formula	case	method	remark	smallest bond length d(Ru–Ru) [Å]	upper end of the Ru–Ru bond-length range [Å]	distance from surface Ru to the bonded C atom of the adsorbate [Å]
Ru(0001), with a quarter layer of O in hcp hollows (2×2)	surface Ru atom (bonded to 9 Ru, and to C of the adsorbate; 1.2 Å below the adsorbate-free surface's top heavy atom; one of 3 alike) beside reacted hexafluorobutadiene (split into F (on Ru) and C4F5 (on O and Ru)), coverage 0.99 per nm²	r²SCAN+rVV10	other products may be lower	2.55	2.76	2.08